| Compound | Space group | Theory | Computed smallest direct gap [eV] |
|---|---|---|---|
| HfSn2SiO8 | P2/m | LAK | 3.107 |